Computed values

Q: What does harmonic transition-state theory on RPBE//rev-vdW-DF2 give for the reaction AlH(CH3)2* → AlH(CH3)* + CH3* on Al/Sc-terminated Al3Sc(111) precovered with 8.6 Cl per nm² (1.16 nm² cell) (remark: an adsorbed state may be short-lived)?
A: The log10 of the reverse rate constant in s⁻¹ at 300 °C, per site at unit coverages is 0.8.

Task: estimate the harmonic transition-state theory on r2SCAN+rVV10//rev-vdW-DF2 result for Si3H8* → SiH3SiH2* + SiH3* over CoSi(100) terminated by Co and Si, Cl precoverage 8.5 nm⁻² (supercell area of 1.17 nm²) (remark: the same calculation in rev-vdW-DF2 missed its lab check on clean surfaces' barriers; the surface itself rearranges; the layer rearranges into a higher form than its reference, and a lower one may exist; the energy of spin polarization is rev-vdW-DF2's; no saddle, and the path may rise further; the slab's lower magnetic state isn't used).
Answer: log10 of the reverse rate constant in s⁻¹ at 300 °C, per site at unit coverages -3.3

Task: estimate the harmonic transition-state theory on RPBE//rev-vdW-DF2 result for the dissociation of adsorbed SiH2I2 into adsorbed SiH2I and I on the Br-covered, Si-terminated Mo3Si(110) surface (7.4 Br nm⁻²) (supercell area of 1.35 nm²) (remark: the layer rearranges into a higher form than its reference, and a lower one may exist).
Answer: log10 of the reverse rate constant in s⁻¹ at 300 °C, per site at unit coverages 7.4

Task: estimate the harmonic transition-state theory on rev-vdW-DF2 result for the surface reaction SiH3Cl(ads) → SiH3(ads) + Cl(ads) on Ni/Si-terminated NiSi(111) initially covered with CO at 8.6 per nm² (supercell area of 1.16 nm²) (remark: this method missed its lab check on clean surfaces' barriers; the surface itself rearranges; the layer rearranges into a higher form than its reference, and a lower one may exist; the barrier may be too high, as the path starts above the reactants' lowest state).
Answer: log10 of the reverse rate constant in s⁻¹ at 300 °C, per site at unit coverages -8.6

Q: What does harmonic transition-state theory on RPBE//rev-vdW-DF2 give for the reaction Al(CH3)3F* → Al(CH3)2F* + CH3* on Mo(321)?
A: The log10 of the reverse rate constant in s⁻¹ at 300 °C, per site at unit coverages is 1.9.

Task: estimate the harmonic transition-state theory on r2SCAN+rVV10//rev-vdW-DF2 result for the elementary reaction SiBr3CH3* → SiBr3* + CH3* on the Sc–Si termination of ScSi(010) (indices for a cell with c < a < b) (remark: the same calculation in rev-vdW-DF2 missed its lab check on barriers; it probably has a faster way to split; only an estimate, as no saddle converged; a reactant or product has no intact minimum).
Answer: log10 of the reverse rate constant in s⁻¹ at 300 °C, per site at unit coverages 3.0

Task: estimate the harmonic transition-state theory on RPBE//rev-vdW-DF2 result for CuCl* → Cu* + Cl* on θ-CuAl2(001) (Al-terminated) with 5.5 Cu/nm² preadsorbed (supercell area of 1.46 nm²) (remark: the surface itself rearranges; an adsorbed state may be short-lived; the layer has a lower arrangement that the search missed; the layer rearranges into a lower form than its reference; a lower path, on which other bonds change too, may exist).
Answer: log10 of the reverse rate constant in s⁻¹ at 300 °C, per site at unit coverages 7.4

Q: What does harmonic transition-state theory on rev-vdW-DF2 give for the reaction HCHO* → HCO* + H* on Ir(111) precovered with 7.8 Cl per nm² (1.03 nm² cell) (remark: this method missed its lab check on clean surfaces' barriers; the layer rearranges into a higher form than its reference, and a lower one may exist; the search may have missed a lower arrangement of the layer)?
A: The log10 of the reverse rate constant in s⁻¹ at 300 °C, per site at unit coverages is 6.6.